Calculated properties

With Boltzmann equation in r2SCAN, we obtain for Ho2C2Te (space group C2/c) a share of the lattice thermal conductivity that is tunnelling between modes at 300 K by the Boltzmann equation in r2SCAN of 5.65 % and a mean width of the phonons, as a share of their frequency, at 300 K by the Boltzmann equation in r2SCAN of 2.67 %.